First-principles data

When intermetallic SrAl2 (I4_1/amd, #141) is calculated with DFT (PBEsol), the volume is 26.7 Å³ per atom.